Computed values

- clean β-Si3N4(0001) surface, surface N atom (bonded to 2 Si, and to Si of the adsorbate; 0.2 Å below the adsorbate-free surface's top heavy atom) beside intact adsorbed SiCl4, θ = 0.67 nm⁻²: r2SCAN on r2SCAN+rVV10 geometries (remark: the surface is metastable, as it has a lower form; at best metastable, as a reacted form is lower) ground-state Bader charge of N -2.26 e, N Bader charge (core-hole state, incl. hole charge) -1.71 e